1. HF attack on a HfF3-OHf(OH)3 cluster representing HfO2 with Hf–O bond rupture in aqueous medium, 3 additional explicit waters, etchant concentration 1 mol/L, via initial coordination of the entering group to the metal: ωB97M-V/C-PCM//B3LYP-D4 (remark: this method missed its lab check; the change with temperature is unreliable; the metal has fewer neighbors than in many solids, so may react far more easily than its film; the metal may hold too few waters; ωB97M-V's barriers on metals are below measured ones; forms with a further bridge, which can be much lower, were left out) log10 of the Eyring rate constant per bond (s⁻¹) at 80 °C and 1 M etchant 2.0